La3PSeS in C2; vdW-DF-C09 (remark: doubtful: it includes the strain energy of another functional's geometry); ΔE_mix vs. Immm La3PSe2 and Immm La3PS2 5.793 meV per atom